Calculated properties

[DFT (LDA)] (110)-oriented B19 WIr surface, 10.5 Å thick film (remark: doubtful: it includes the strain energy of another functional's geometry): surface energy = 3.81 J/m²
[TM] Be4CoAl (F-43m), Va_{Co}^0 defect, 48-atom supercell, elemental reference states: formation energy = 4.34 eV
[DFT (r2SCAN)] BiSb3O2S4 (Cm): volume = 23.1 Å³ per atom
[hybrid DFT (HSE06)] Na3AsS4 (Pmn21): onset of strong absorption (10 per μm) = 4.135 eV, reflectance at 589 nm = 9.982 %, refractive index at 589 nm = 1.924, extinction coefficient at 589 nm = 0.000, extinction coefficient at 193 nm = 0.876
[OFR2] HfWSi (Pnma), Ir_{W} defect, 1 out of 8: density of states within about 0.4 eV of the Fermi level = 0.476 states/eV per atom
[HISS] (001)-oriented Ag2ZnF5 surface (Cmcm), 15.9 Å thick film: work function = 7.96 eV
[r²SCAN+rVV10] MnFeAs (P-62m), (10-10) surface, 10.7 Å film: net magnetic moment = 1.82 μB per atom
[HSE06+D3(BJ)] TaW3S3Se5 (Pm), neutral Se-on-S antisite (site 1 of 3), 24-atom cell, from the pure elements (remark: doubtful: it includes the strain energy of another functional's geometry): formation energy = 0.47 eV
[DFT (LDA)] V2Pd (P4/nmm) (remark: doubtful: it includes the strain energy of another functional's geometry): formation energy = -0.18 eV per atom
[DFT-PBEsol] La6ZnBi2 (P-62m), Al_{Zn} defect, 16.7% Al doping (remark: doubtful: the cells may differ in a second way, such as a distortion that only some of them made, so their differences needn't come from the stated change): density of states within about 0.4 eV of the Fermi level = 1.182 states/eV per atom
[DFT (r2SCAN)] tetragonal strontium titanate (I4/mcm), Y_{Ti} defect, 1 out of 8 (remark: doubtful: the moment doesn't fit the electron count, so bands are partly filled on this k-mesh): net spin moment of the cell = 0.820 μB, largest spin moment on one atom = 0.048 μB
[DFT-PBEsol] (100)-oriented CrIr surface (Cmmm), 5.7 Å thick film: surface energy = 3.26 J/m²